{"compound": "Sr8Sn7AsO24", "space_group": "P1", "system": "(001) surface", "method": "r2SCAN", "remark": "may be polar", "E_surf [J/m²]": 1.20}
{"compound": "InTi₄N₅", "space_group": "#166", "method": "r2SCAN", "ΔHf [eV atom⁻¹]": -1.55}